| crystal | symmetry | theory | remark | result |
|---|---|---|---|---|
| orthorhombic BaIn₂ | Imma, #74 | HSE06 hybrid DFT | doubtful: it includes the strain energy of another functional's geometry | heat of formation -0.6 eV/atom |
| cubic Rb₂NaIrF₆ | Fm3̄m, #225 | r2SCAN meta-GGA | - | average lattice thermal conductivity at 300 K 1.413 W/(m·K); directionally averaged lattice thermal conductivity at 300 K without isotope scattering 1.414 W/(m·K) |